{"formula": "NaBaP", "sg": "F-43m", "xc": "PET-OMAD-S (machine-learned potential)", "aggregate compressional wave velocity VP [km s⁻¹]": 3.206, "aggregate shear-wave velocity VS [km s⁻¹]": 1.237, "Debye characteristic temperature from elastic data [K]": 131.8}
{"formula": "FeRhPd2", "sg": "P4/mmm", "case": "on the lattice of FeRhNi2", "xc": "DFT (PBEsol)", "aggregate compressional wave velocity VP [km s⁻¹]": 7.230, "aggregate shear-wave velocity VS [km s⁻¹]": 3.558, "Debye characteristic temperature from elastic data [K]": 526.2}
{"formula": "IrSi2", "sg": "Fm-3m", "xc": "MACE-MPA-0 (machine-learned potential)", "aggregate compressional wave velocity VP [km s⁻¹]": 5.133, "aggregate shear-wave velocity VS [km s⁻¹]": 1.885, "Debye characteristic temperature from elastic data [K]": 254.3}
{"formula": "MnCu5Al", "sg": "P4/mmm", "xc": "DFT (r2SCAN)", "remark": "not the ground state", "aggregate compressional wave velocity VP [km s⁻¹]": 4.711, "aggregate shear-wave velocity VS [km s⁻¹]": 2.016, "Debye characteristic temperature from elastic data [K]": 285.1}